According to HISS, an O vacancy with added H near the interface of amorphous La2O3 on amorphous SiO2 (1.8 Å into the amorphous La2O3 from interface 1) (remark: one site in one model; a metastable level in HSE06; the passivant doesn't stay bonded at the defect; a nearby site is lower; a lower state of another sort isn't counted; includes a wider rearrangement of the stack; an unsure charge correction; the same calculation in HSE06 missed its lab check) has a +2/+1 trap level above the valence band edge of amorphous La2O3 of 2.41 eV.